Simulation summary

Compound; Space group; Case; Theory; Result; measured
AuBe; P213; Ga substituting for Au, 1 in 16; PBEsol; "lattice constant a 4.657 Å; mean distance from the doped site to its 7 nearest neighbours 2.610 Å; change in volume per atom -0.212 %"; -
TiN; -; -; PBEsol; "lattice constant a 4.211 Å; density 5.506 g/cm³; mean distance to the nearest neighbour 2.105 Å; shortest distance between two atoms 2.105 Å"; a = 4.23 Å, density 5.43 g/cm³ (theoretical (fully dense) value)
Sc3AlN4; No. 166; -; PBEsol; "lattice constant a 3.097 Å; lattice constant c 30.16 Å"; -
IrCuAl4; No. 97; -; PBE; "lattice constant a 6.076 Å; lattice constant c 5.009 Å"; -
ZnGa2S4; R-3m; -; PBE+D3(BJ); "lattice constant a 3.671 Å; lattice constant c 36.24 Å; density 3.924 g/cm³; mean distance to the nearest neighbour 2.283 Å; mean spacing of the layers 12.08 Å"; ZnGa2S4 (phase not stated): density 3.8 g/cm³ (defect chalcopyrite structure uncertain)
WMoSi4; No. 74; Ga on the Si site (next to 3 Mo, 5 Si and 2 W), 1/24 substitution; PBEsol; "lattice constant a 4.520 Å; lattice constant b 7.853 Å; lattice constant c 9.043 Å; mean distance from the doped site to its 10 nearest neighbours 2.636 Å; change in volume per atom 0.450 %"; -
LaScTe3; No. 156; -; PBE+D3(BJ); "lattice constant a 4.564 Å; lattice constant c 10.49 Å; density 4.972 g/cm³; mean distance to the nearest neighbour 2.890 Å; mean spacing of the layers 10.49 Å"; -
MgZn3O4; No. 25; -; PBEsol; "lattice constant a 3.236 Å; lattice constant b 6.451 Å; lattice constant c 4.540 Å"; -
InGaP2; No. 156; Hg on the Ga site, 1/9 substitution; PBEsol; "lattice constant a 3.997 Å; lattice constant c 6.611 Å; mean distance from the doped site to its 4 nearest neighbours 2.527 Å; change in volume per atom 0.818 %"; -
rock-salt PbS; -; -; r2SCAN; "lattice constant a 5.974 Å; density 7.455 g/cm³; mean distance to the nearest neighbour 2.987 Å; mean distance from S to its 6 nearest neighbours 2.987 Å"; a = 5.9 Å (FCC), density 7.6 g/cm³ (cubic, 298 K)
Cu2S; No. 63; As on the S site, 1/8 substitution; r2SCAN; "lattice constant a 3.880 Å; lattice constant b 7.017 Å; lattice constant c 7.198 Å; mean distance from the doped site to its 5 nearest neighbours 2.318 Å; change in volume per atom 0.702 %"; -
B1 PbTe; -; -; PBE; "lattice constant a 6.569 Å; density 7.846 g/cm³; mean distance to the nearest neighbour 3.284 Å; mean distance from Pb to its 6 nearest neighbours 3.284 Å"; a = 6.443 Å (rock salt, 300 K), density 8.16 g/cm³ (300 K)
HgTe; No. 156; Sb on the Te site, 1/18 substitution; PBEsol; "lattice constant a 4.598 Å; lattice constant c 7.578 Å; mean distance from the doped site to its 4 nearest neighbours 2.720 Å; change in volume per atom -0.373 %"; -
LiBeIrCu; No. 216; Ni on the Ir site, 12.5% Ni substitution; PBEsol; "lattice constant a 5.508 Å; mean distance from the doped site to its 8 nearest neighbours 2.370 Å; change in volume per atom -0.603 %"; -
In2AlAs2Sb; No. 44; -; PBEsol; "lattice constant a 4.304 Å; lattice constant b 4.335 Å; lattice constant c 18.29 Å; density 5.140 g/cm³; mean distance to the nearest neighbour 2.600 Å; shortest distance between two atoms 2.518 Å"; -
chalcopyrite CuBS2; -; Si on the B site, doped with 12.5% silicon, biaxially strained by +0.5% in the ordered crystal's own (001) plane; PBEsol; "lattice constant a 4.963 Å; lattice constant c 9.182 Å; mean distance from the doped site to its 4 nearest neighbours 2.155 Å; change in volume per atom 1.976 %"; -